* CuNaRbAs (P2₁/m), neutral Cu-on-As antisite defect, 32-atom cell: HSE06 calculated gap between the highest occupied and lowest unoccupied levels 0.455 eV
* α-PbO, Cd at the Pb position, 1 in 16: r2SCAN+rVV10 calculated width of the largest electronic gap close to EF 1.726 eV, calculated gap between the highest occupied and lowest unoccupied levels 1.726 eV; vs measured: undoped PbO (tetragonal, P4/nmm): band gap 1.9 eV (indirect)
* Pd₇Fe (Fmmm), Pt at the Pd position (next to 12 Pd), 1 in 28: HSE06 near-Fermi-level density of states (DOS, window half-width ≈ 0.4 eV) 0.487 states/eV per atom, DOS spin polarization near EF -52.99 %, total spin magnetic moment of the cell 24.66 μ_B, maximum spin magnetic moment on a single atom 3.848 μ_B
* ordered Ta₀.₈₇₅Nb₀.₁₂₅N (C2), C at the N position (site 4 of 4), 1 in 24: PBEsol substitution energy 1.8 eV
* Zn₂Ni₃Hf (10-10) surface (P-3m1), 10.8 Å film: PBEsol near-Fermi-level density of states (DOS, window half-width ≈ 0.2 eV) 0.600 states/eV per atom
* Fr₄OCl₂ (100) surface (I4/mmm), 8.7 Å film: HSE06 calculated Eg 1.0 eV
* Sc₄Ge₂N (I4/mmm), C at the N position, 1 in 5: optB88-vdW near-Fermi-level density of states (DOS, window half-width ≈ 0.4 eV) 0.626 states/eV per atom
* BaCa3Pd (P63/mmc): vdW-DF2 calculated Eg 0.0 eV
* PtGe₂ (110) surface (Pnnm), 8.5 Å film: r2SCAN+SOC workfunction 4.4 eV
* scheelite-type VYO₄ (I4₁/a), Ge at the vanadium position, 25% Ge: HISS total spin magnetic moment of the cell 1 μ_B
* ecandrewsite (TiZnO₃), Ni at the Zn position, 12.5% Ni: HISS calculated width of the largest electronic gap close to EF 5.446 eV, calculated gap between the highest occupied and lowest unoccupied levels 5.446 eV, total spin magnetic moment of the cell 2 μ_B, maximum spin magnetic moment on a single atom 1.774 μ_B; vs measured: undoped TiZnO3 (R-3): band gap 3.06 eV
* InY₄Se₃ (100) surface (I4/mmm), 5.8 Å film: PBEsol surface energy γ 0.7 J/m²
* hexagonal WO3 (P6/mmm), Cu substituting for W, 11.1% Cu: PBEsol (remark: doubtful: the moment doesn't fit the electron count, so bands are partly filled on this k-mesh) total spin magnetic moment of the cell 3.888 μ_B, maximum spin magnetic moment on a single atom 0.964 μ_B
* ZnY₆Se₅ (C2/m): LDA near-Fermi-level density of states (DOS, window half-width ≈ 0.4 eV) 0.403 states/eV per atom
* Ti8PdSi2Sb4 (C2), neutral Pd-on-Si antisite, 30-atom cell: r²SCAN near-Fermi-level density of states (DOS, window half-width ≈ 0.4 eV) 0.845 states/eV per atom
* ordered HfS₀.₅Se₁.₅ (Pmn2₁): PET-OMAD-S+D3(BJ) (machine-learned potential) compression modulus 44 GPa
* MgCdZnS3 (Imm2), (010) surface, 7.9 Å film: PBEsol calculated Eg 2.2 eV
* V₂CdZnO₇ (C2): PBEsol average distance d_avg from Cd to the 6 nearest atoms 2.321 angstrom, average distance d_avg from Zn to the 6 nearest atoms 2.104 angstrom
* SnGaBiTe (R3m), neutral Bi-on-Ga antisite defect, 28-atom cell, from the pure elements: vdW-DF-cx (remark: doubtful: it includes the strain energy of another functional's geometry) formation energy 0.9 eV
* La₃NOS₂ (C2/m), Se at the S position (6-fold site), 1 in 8: SevenNet-l3i5 (machine-learned potential) substitution energy 0.2 eV
* PdSn (P63/mmc), (11-20) surface, 6.1 Å film: HSE06 (remark: doubtful: it includes the strain energy of another functional's geometry) surface energy γ 1.0 J/m²
* Ni₄PtCo₂Fe₇ (P2/m): r2SCAN+rVV10 near-Fermi-level density of states (DOS, window half-width ≈ 0.4 eV) 0.692 states/eV per atom, DOS spin polarization near EF -62.42 %, maximum spin magnetic moment on a single atom 3.115 μ_B
* Sb₆SSe₃Te₅ (Cm): HSE06+D3 average volume per atom 30 A^3/atom
* Ni₅Rh₄Fe₄ (P-1), neutral Rh vacancy, 26-atom cell: PBEsol near-Fermi-level density of states (DOS, window half-width ≈ 0.4 eV) 1.150 states/eV per atom, DOS spin polarization near EF -20.62 %, total spin magnetic moment of the cell 32.16 μ_B, maximum spin magnetic moment on a single atom 2.894 μ_B
* In2AlBSb4 (P1), neutral In-on-Al antisite, 32-atom cell, from the pure elements: PBEsol formation energy 0.0 eV
* Ti₅N (C2/c): AM05 calculated Eg 0.0 eV
* Ga₄Cu₃IrSr₂ (P-4m2), neutral native Ga interstitial, 30-atom cell, from the pure elements: BEEF-vdW (remark: doubtful: it includes the strain energy of another functional's geometry) formation energy 1.8 eV
* Bi₂ZnLa₆ (P-62m): r²SCAN E_form -0.6 eV atom⁻¹
* NpOI (P4/nmm): HSE06+D3(BJ) magnetic moment per atom 1.3 Bohr magnetons per atom
* ordered GaSe₀.₃₇₅S₀.₆₂₅ (P3m1), neutral S vacancy (site 2 of 5), 48-atom cell, from the pure elements: MACE-MPA-0+D3(BJ) (machine-learned potential) formation energy 2.9 eV
* LaScIn (P4/nmm), (100) surface, 9.4 Å film: PBEsol+SOC workfunction 3.0 eV
* MgAu8Ga2 (P-1): r²SCAN near-Fermi-level density of states (DOS, window half-width ≈ 0.4 eV) 0.252 states/eV per atom